{"compound": "Ba6 Bi1 P3", "space_group": "No. 11", "method": "r2SCAN and r2SCAN+rVV10", "static permittivity": 16.4}
{"compound": "La1 N2 P1", "space_group": "No. 15", "method": "r²SCAN", "static permittivity": 15.3}
{"compound": "Cu1 Ge1 Se7 Y3", "space_group": "No. 173", "method": "r²SCAN", "static permittivity": 16.5}
{"compound": "Ca2 Mo1 O6 Zn1", "space_group": "No. 14", "method": "r²SCAN", "static permittivity": 33.3}
{"compound": "Ba8 Sb6 Sr1", "space_group": "No. 148", "method": "r2SCAN and r2SCAN+rVV10", "static permittivity": 17.3}
{"compound": "C10H16CdN2O4S4", "space_group": "No. 2", "method": "r2SCAN and r2SCAN+rVV10", "static permittivity": 4.4}
{"compound": "BaHf(PO4)2", "space_group": "C2/m", "method": "r²SCAN", "static permittivity": 12.3}
{"compound": "Ba1 F6 Mn1 Sn1", "space_group": "No. 143", "method": "r2SCAN+U and HSE06", "static permittivity": 22.1}
{"compound": "ordered Sr0.5Ca0.5S", "space_group": "No. 129", "method": "r2SCAN and r2SCAN+rVV10", "static permittivity": 11.0}
{"compound": "Ir1 S1 Si1", "space_group": "No. 14", "method": "r²SCAN", "static permittivity": 16.5}
{"compound": "Ba3 Fe2 O9 Pt1", "space_group": "No. 186", "method": "PBEsol+U", "static permittivity": 30.7}
{"compound": "AlWO4", "space_group": "P21/c", "method": "r2SCAN+U and HSE06", "static permittivity": 26.8}
{"compound": "ordered CdSe0.75S0.25", "space_group": "No. 31", "method": "r2SCAN and r2SCAN+rVV10", "static permittivity": 9.4}
{"compound": "K3NbS4", "space_group": "Pnma", "method": "r2SCAN and r2SCAN+rVV10", "static permittivity": 8.0}
{"compound": "SrMg(CO3)2", "space_group": "R-3", "method": "r²SCAN", "static permittivity": 8.7}
{"compound": "C2H10F10N2Np2", "space_group": "C2/c", "method": "r2SCAN+rVV10 and HSE06", "static permittivity": 10.3}